Computed values

crystal & space group & system & functional & density of states within about 0.4 eV of the Fermi level [states/eV per atom] \\
\hline
Ga$_2$NP & #156 & - & WC & 0.076 \\
Sn2PbSi & Pmm2 & In substituting for Sn (next to 2 Pb and 2 Sn), 12.5% In & GGA-PBE & 0.249 \\
Si$_8$C$_7$Ge & #6 & B on the Si site ($\mathrm{B_{Si}}$) (site 1 of 8), substitution level 1/16 & GGA-PBE & 0.015 \\
TiNbMn$_2$Fe$_2$ & #36 & - & rSCAN & 1.300 \\